DFT results

AlN(10-10) with NH2 and H coadsorbed one per site on all first-layer Al and N atoms respectively, band of the bend of NH bonded to three Al (the lower in wavenumber of 2 such; 2 modes per cell) at the reacting site before the step N-H* + HfCl4 → N-HfCl3* + HCl, lateral cell size 0.9 nm² by r²SCAN+rVV10 -> harmonic wavenumber of the band's lowest mode 940 cm-1, harmonic wavenumber of the band's highest mode 963 cm-1
CH4 adsorbed on bare Ir(111), coverage 0.98 per nm², intact by r²SCAN+rVV10 -> net Bader charge on the adsorbate -0.01 e, work function change on adsorption -0.13 eV
ZrCl4 adsorbed on bare Si(100), with buckled dimers (p(2×2)), coverage 0.85 per nm², reacted: split into ZrCl2 (on Si) and 2 × Cl (on Si), 2 Zr-Cl bonds opened by r²SCAN+rVV10 (remark: this method missed its lab check; other products may be lower) -> reactive adsorption energy from the gas (negative if exothermic) -2.55 eV
polar dissociation of an isolated ScCl2(NCO) molecule to ScCl2⁺ and NCO⁻ by electron impact by r²SCAN-D4//ωB97X-D3(BJ) (remark: not checked against measurements) -> thermochemical threshold energy at 0 K 8.82 eV
reaction AlCl3(C2H4)(g) + e⁻ → AlCl2(C2H4)⁻(g) + Cl(g) by B2GP-PLYP-D3(BJ)//ωB97X-D3(BJ) (remark: not checked against measurements) -> thermochemical threshold energy at 0 K 2.35 eV
bond cleavage in CH3CH2OH* yielding CH3CH2O* and H* on the (0001) facet of Ru after preadsorption of 1.9 C5H4Et per nm², simulation cell of 1.59 nm² in the surface plane by optB88-vdW//rev-vdW-DF2 (remark: the same calculation in rev-vdW-DF2 missed its lab check on clean surfaces' barriers; any barrier to entering the layer is left out) -> energy of the transition state relative to the gas-phase reactant -0.13 eV
gas-phase reaction AlH2(SiH3) → AlH + SiH4 by PBE0-D3(BJ) (remark: not checked against measurements) -> activation enthalpy at 298 K (one step) 168.0 kJ/mol, activation entropy at 298 K and 1 bar (one step) -19 J/(mol K)
hydrogenated amorphous Si network (H12Si108) in which 10% of the atoms are H, reaction Si-H + HF → Si-F + H2 of one molecule with one Si-H bond, at one 1.49 Å bond picked for a low transition state, with the attacked Si bonded to H at 1.49, H at 1.49, Si at 2.30 and Si at 2.30 Å, and the leaving H to Si at 1.49 Å, the 2nd of 2 such by transition-state theory on r²SCAN+rVV10 (remark: not checked against measurements; a learned potential made the glass; other bonds change too; some cells of the glass have a lower form; the highest of 2 saddles; no tunnelling or back reaction) -> log10 of the rate per bond in s⁻¹ (in equilibrium with the gas at 1 bar, 400 °C) -2.0, log10 of the rate per bond in s⁻¹ (in equilibrium with the gas at 1 bar, 900 °C) 1.3
CH3C(N)NCO adsorbate on Cu(111) by rev-vdW-DF2 (remark: this method missed its lab check) -> formation energy (against CH4(g), NH3(g), H2O(g) and H2(g)) 5.23 eV
reaction SiF2BrI(g) + e⁻ → SiF2I⁻(g) + Br(g) by B2GP-PLYP-D3(BJ)//ωB97X-D3(BJ) (remark: not checked against measurements) -> thermochemical threshold energy at 0 K 1.15 eV
gaseous CuCl(NH3), name: amminechlorocopper by ωB97X-D3(BJ) -> zero-point energy 1.087 eV, lowest harmonic wavenumber 112 cm-1, highest harmonic wavenumber 3600 cm-1
O at the asymmetric 31° grain boundary (-5 -3 4)/(-3 2 1) in θ-CuAl2, lowest-energy structure located, 1.81 solutes per nm² by RPBE (remark: not checked against measurements) -> segregation energy from its most stable site in bulk CuAl2 (negative if bound) (mean per solute atom) -0.25 eV
amorphous phase of InGaZnO4 (3 K/ps quench), O atom (neighbours Ga at 1.83 Å (which has 4 O), Ga at 1.85 Å (4 O), Zn at 1.97 Å (4 O)), undefected host, quenched structure no. 3, broadening width 1 eV, energies corrected to reproduce the experimental peak in ZnO by r²SCAN with a full core hole (remark: not checked against measurements; a learned potential made the glass) -> peak cross-section of the O K-edge absorption (1st of 3 peaks) 1.37 Mb, peak cross-section of the O K-edge absorption (2nd of 3 peaks) 0.88 Mb, peak cross-section of the O K-edge absorption (3rd of 3 peaks) 0.41 Mb
subsurface interstitial H under the Pt(111) surface, the most weakly bound atom of an adsorbed layer of 14.8 H atoms/nm² (7 per cell), with the others left on the surface, most stable site 2.15 to 4.3 Å deep by r²SCAN+rVV10 on rescaled rev-vdW-DF2 geometries (remark: the same calculation in rev-vdW-DF2 missed its lab check on pure metals) -> energy relative to H on the surface 0.81 eV
hydroxylated (-111) face of monoclinic-phase ZrO2 bearing 4.5 bridging OH groups per square nanometer, surface Zr atom (bonded to 6 O, and to O of the adsorbate; 1.6 Å below the adsorbate-free surface's top heavy atom) beside reacted tBuCOOH (split into C5H9O2 (on Zr) and H (on O)), adsorbed at an areal density of 0.75/nm² by r²SCAN ΔSCF on r²SCAN+rVV10 geometries (remark: its lab check passed, but had no case like this; other products may be lower; less sure for a transition metal in a compound) -> core-level Zr 3d5/2 binding-energy shift (relative to the substrate's own line) -0.02 eV, initial-state part of the Zr 3d5/2 shift (relative to the substrate's own line) -0.15 eV, final-state (screening) part of the Zr 3d5/2 shift (relative to the substrate's own line) 0.13 eV
gas-phase reaction Fe(chd)(CO)3 → Fe(chd)(CO)2 + CO, chd: 1,3-cyclohexadiene by PBE0-D3(BJ) -> Fe-C distance to the leaving ligand in the reactant 1.771 Å, total Wiberg-Mayer bond order to the leaving ligand 0.85, relaxed force constant of the bond that breaks 304 N/m, Bader charge on the leaving ligand in the reactant -0.18 e, electronic dissociation energy to unrelaxed fragments 221 kJ/mol